compound  symmetry  system  functional  remark  result  observed
MnZnOS  P3m1  -  DFT (PBE)  -  cell length a 3.651 angstrom; unit-cell edge length c 5.819 angstrom; density ρ 4.163 g/cc; avg. NN distance r$_{NN}$ 2.112 angstrom; shortest interatomic distance 1.999 angstrom  -
ordered Sc$_{0.5}$In$_{0.5}$N  Pmmn, #59  -  r2SCAN meta-GGA  -  formation energy from the elements -1.1 eV per atom  -
(001)-oriented CoNbO$_4$ surface  C2/m, #12  12.2 Å thin film  PET-OMAD-S (machine-learned potential)  -  surface energy σ 1.1 J/m^2  -
Be2Zn3SeSTe3  Pm  -  DFT (PBE)  -  formation energy from the elements -0.5 eV per atom  -
TaSiAs  P4/nmm  (100) surface, 8.7 Å film  DFT (PBEsol)  -  workfunction 4.6 eV  -
CaSeO4  I41/a  N substituting for O, 1 in 16  SevenNet-0+D3(BJ) (machine-learned potential)  -  substitution energy E$_{sub}$ 4.4 eV  -
scandium monogermanide (ScGe)  Cmcm, #63  (010) slab, 10.0 Å thin film  DFT (PBE)  doubtful: it includes the strain energy of another functional's geometry  surface energy σ 1.0 J/m^2  -
InGaSSe  P-6m2  neutral Ga vacancy, 32-atom cell, from the pure elements  DFT-LDA  doubtful: it includes the strain energy of another functional's geometry  energy of formation 2.9 eV  -
Si$_4$Ge$_3$C  P-43m, #215  -  AM05  -  density of states N(E) averaged over approximately E$_F$ ± 0.4 eV 0.086 states/eV per atom  -
zinc silicon nitride (ZnSiN$_2$)  R3m, #160  -  DFT (PBE)  -  reciprocal of the direction-averaged inverse hole effective mass 0.587 m0  -
(110)-oriented rutile-type silicon(IV) oxide surface  -  11.8 Å thin film  DFT-LDA  -  electron affinity χ 4.5 eV  SiO2 (phase not stated): electron affinity = 0.9 eV
In$_4$NPAs$_2$  P1, #1  neutral O interstitial, 32-atom supercell, elemental reference states  SevenNet-l3i5 (machine-learned potential)  -  energy of formation -1.2 eV  -
(010)-oriented ordered LiGa$_{0.5}$Al$_{0.5}$O$_2$ surface  C2/m, #12  4.3 Å thin film  PBE+D3(BJ)  -  electron affinity χ 3.3 eV  -
WMo$_2$CrN$_4$  P-3m1, #164  Mn at the Cr position, 1 of 4 replaced  DFT (PBEsol)  doubtful: it includes the strain energy of another functional's geometry  substitution energy E$_{sub}$ 0.7 eV  -
InGaSbAs  P3m1  neutral As-on-Ga antisite, 36-atom cell  DFT (PBE)  -  average nearest-neighbor outward relaxation at the defect site 0.110 angstrom; largest displacement of a host atom 0.121 angstrom  -
(100)-oriented ordered Al$_{0.5}$Ga$_{0.5}$As surface  P-4m2, #115  10.2 Å thin film  DFT (PBE)  -  avg. NN distance r$_{NN}$ 2.473 angstrom; z$_{max}$ − z$_{min}$ of the slab's atomic positions 8.612 angstrom; shortest interatomic distance 2.443 angstrom  -